First-principles data

bare cobalt(0001), MoCl5 adsorbed on a full inhibitor layer of butylphosphonic acid (bound by BuPO3H2 → PC4H10O3* + ½ H2; 5.4 per nm²), less one molecule per cell,, in-plane cell area 1.47 nm² by transition-state theory on r2SCAN+rVV10 (remark: not checked against measurements; each molecule is taken to wait as the bound ion; it binds more strongly between the inhibitors; the adsorbed precursor is ionized, so this holds only at about one per cell; with estimated vibrations) => Arrhenius E_des for intact molecular desorption at 400 °C 1.34 eV, log10 of the pre-exponential for desorption of the adsorbed molecule without reaction, in s⁻¹, at 400 °C 16.8, decadic logarithm of the molecular desorption rate constant in s⁻¹ at 250 °C 3.9, decadic logarithm of the molecular desorption rate constant in s⁻¹ at 400 °C 6.8, decadic logarithm of the molecular desorption rate constant in s⁻¹ at 550 °C 8.6
amorphous SiO2 with 4.1 OH per nm², tris(cyclopentadienyl)lanthanum adsorbed on a full inhibitor layer of (dimethylamino)trimethylsilane (bound by SiMe3(NMe2) + H* → SiC3H9* + C2H7N; 2.8 per nm²), 1.45 nm² cell by transition-state theory on r2SCAN+rVV10 (remark: not checked against measurements; one patch of a glass that a learned potential made; the slab has a lower form; with estimated vibrations) => Arrhenius E_des for intact molecular desorption at 250 °C 0.75 eV, log10 of the pre-exponential for desorption of the adsorbed molecule without reaction, in s⁻¹, at 250 °C 17.6, decadic logarithm of the molecular desorption rate constant in s⁻¹ at 150 °C 8.6, decadic logarithm of the molecular desorption rate constant in s⁻¹ at 250 °C 10.3, decadic logarithm of the molecular desorption rate constant in s⁻¹ at 350 °C 11.5
amorphous MoO3 with 4.1 OH per nm² (a model of molybdenum's native oxide), (2,4-dimethylpentadienyl)(ethylcyclopentadienyl)ruthenium adsorbed, 1.46 nm² cell by transition-state theory on r2SCAN+rVV10 (remark: not checked against measurements; an electron probably moves on adsorption; its electronic state is in doubt; one patch of a glass that a learned potential made; the adsorbed molecule is an ion) => Arrhenius E_des for intact molecular desorption at 250 °C 1.60 eV, log10 of the pre-exponential for desorption of the adsorbed molecule without reaction, in s⁻¹, at 250 °C 17.5, decadic logarithm of the molecular desorption rate constant in s⁻¹ at 150 °C -1.6, decadic logarithm of the molecular desorption rate constant in s⁻¹ at 250 °C 2.1, decadic logarithm of the molecular desorption rate constant in s⁻¹ at 350 °C 4.5, decadic logarithm of the molecular desorption rate constant in s⁻¹ at 450 °C 6.3
aminated monoclinic HfO2(001), with 3.8 bridging NH2 and 3.8 bridging OH per nm², MoO2Cl2 adsorbed on a full inhibitor layer of aniline (bound by aniline + NH2* → C6H6N* + NH3; 3.8 per nm²), 1.06 nm² cell by transition-state theory on optB88-vdW//r2SCAN+rVV10 (remark: not checked against measurements; the slab has a lower form; with estimated vibrations) => Arrhenius E_des for intact molecular desorption at 400 °C 0.50 eV, decadic logarithm of the molecular desorption rate constant in s⁻¹ at 250 °C 11.6, decadic logarithm of the molecular desorption rate constant in s⁻¹ at 400 °C 12.7
amorphous Al₂O₃ surface with an OH density of 7.2 nm⁻², MoCl5 adsorbed on a full inhibitor layer of 1,2-ethanedithiol (bound by ethanedithiol + OH* → C2H5S2* + H2O; 2.7 per nm²), in-plane cell area 1.11 nm² by transition-state theory on HSE06-D3(BJ)//r2SCAN+rVV10 (remark: not checked against measurements; one patch of a glass that a learned potential made; the reference layer relaxed to a lower form; the slab has a lower form; with estimated vibrations) => Arrhenius E_des for intact molecular desorption at 400 °C 1.39 eV, decadic logarithm of the molecular desorption rate constant in s⁻¹ at 250 °C 4.8, decadic logarithm of the molecular desorption rate constant in s⁻¹ at 400 °C 7.8, decadic logarithm of the molecular desorption rate constant in s⁻¹ at 550 °C 9.7
bare copper(110), tricarbonyl(trimethylenemethane)ruthenium adsorbed on a full inhibitor layer of (dimethylamino)trimethylsilane (bound by SiMe3(NMe2) → SiC5H14N* + ½ H2; 1.9 per nm²), less one molecule per cell,, in-plane cell area 1.08 nm² by transition-state theory on optB88-vdW//r2SCAN+rVV10 (remark: not checked against measurements; with estimated vibrations) => Arrhenius E_des for intact molecular desorption at 250 °C 1.52 eV, decadic logarithm of the molecular desorption rate constant in s⁻¹ at 150 °C -0.1, decadic logarithm of the molecular desorption rate constant in s⁻¹ at 250 °C 3.4, decadic logarithm of the molecular desorption rate constant in s⁻¹ at 350 °C 5.8
TiC (100), bare, bis(ethylcyclopentadienyl)ruthenium adsorbed on a full inhibitor layer of butanethiol (bound by BuSH → C4H9S* + H*; 2.5 per nm²), less one molecule per cell,, in-plane cell area 1.21 nm² by transition-state theory on rev-vdW-DF2//r2SCAN+rVV10 (remark: not checked against measurements; with estimated vibrations) => Arrhenius E_des for intact molecular desorption at 250 °C 0.97 eV, decadic logarithm of the molecular desorption rate constant in s⁻¹ at 150 °C 6.7, decadic logarithm of the molecular desorption rate constant in s⁻¹ at 250 °C 8.9, decadic logarithm of the molecular desorption rate constant in s⁻¹ at 350 °C 10.4
bare tungsten(110), SiH2I2 adsorbed on a full inhibitor layer of aniline (bound by aniline → C6H6N* + ½ H2; 2.7 per nm²), less one molecule per cell,, in-plane cell area 1.48 nm² by transition-state theory on rev-vdW-DF2//r2SCAN+rVV10 (remark: not checked against measurements; with estimated vibrations) => Arrhenius E_des for intact molecular desorption at 400 °C 3.42 eV, decadic logarithm of the molecular desorption rate constant in s⁻¹ at 250 °C -15.8, decadic logarithm of the molecular desorption rate constant in s⁻¹ at 400 °C -8.4, decadic logarithm of the molecular desorption rate constant in s⁻¹ at 550 °C -3.7
a-Si₃N₄ with an areal density of 4.3 per nm² for NH₂ and 4.3 per nm² for NH, Si(NCO)4 adsorbed, in-plane cell area 1.16 nm² by transition-state theory on HSE06-D3(BJ)//r2SCAN+rVV10 (remark: not checked against measurements; one patch of a glass that a learned potential made; the slab has a lower form) => Arrhenius E_des for intact molecular desorption at 250 °C 0.97 eV, decadic logarithm of the molecular desorption rate constant in s⁻¹ at 150 °C 7.8, decadic logarithm of the molecular desorption rate constant in s⁻¹ at 250 °C 10.1, decadic logarithm of the molecular desorption rate constant in s⁻¹ at 350 °C 11.5, decadic logarithm of the molecular desorption rate constant in s⁻¹ at 450 °C 12.6
TiN(111) covered by a complete O layer continuing the N sublattice, with H on one third of the O atoms, Mo(C6H6)2 adsorbed, in-plane cell area 0.93 nm² by transition-state theory on r2SCAN+rVV10 (remark: not checked against measurements; a structure isn't fully relaxed) => Arrhenius E_des for intact molecular desorption at 250 °C 0.88 eV, log10 of the pre-exponential for desorption of the adsorbed molecule without reaction, in s⁻¹, at 250 °C 16.6, decadic logarithm of the molecular desorption rate constant in s⁻¹ at 150 °C 6.0, decadic logarithm of the molecular desorption rate constant in s⁻¹ at 250 °C 8.0, decadic logarithm of the molecular desorption rate constant in s⁻¹ at 350 °C 9.4, decadic logarithm of the molecular desorption rate constant in s⁻¹ at 450 °C 10.4
bare ruthenium(0001), bis(ethylcyclopentadienyl)ruthenium adsorbed on a full inhibitor layer of 1,3-diisopropylimidazol-2-ylidene (bound by IiPr → C9H15N2* + ½ H2; 1.9 per nm²), less one molecule per cell,, in-plane cell area 1.57 nm² by transition-state theory on optB88-vdW//r2SCAN+rVV10 (remark: not checked against measurements; with estimated vibrations) => Arrhenius E_des for intact molecular desorption at 250 °C 1.06 eV, decadic logarithm of the molecular desorption rate constant in s⁻¹ at 150 °C 5.9, decadic logarithm of the molecular desorption rate constant in s⁻¹ at 250 °C 8.3, decadic logarithm of the molecular desorption rate constant in s⁻¹ at 350 °C 9.9
copper native-oxide model Cu₂O(100) (5.6 bridging OH nm⁻²) with the O-MoOF₃* formed by O-H* + MoOF₄ → O-MoOF₃* + HF, H2 adsorbed, in-plane cell area 1.43 nm² by transition-state theory on optB88-vdW//r2SCAN+rVV10 (remark: not checked against measurements; the precursor's own reaction is doubtful) => Arrhenius E_des for intact molecular desorption at 250 °C 0.01 eV, decadic logarithm of the molecular desorption rate constant in s⁻¹ at 150 °C 12.5, decadic logarithm of the molecular desorption rate constant in s⁻¹ at 250 °C 12.6, decadic logarithm of the molecular desorption rate constant in s⁻¹ at 350 °C 12.6, decadic logarithm of the molecular desorption rate constant in s⁻¹ at 450 °C 12.6